[r²SCAN+rVV10] triclinic La2O4 [P-1]: bulk modulus K = 88 GPa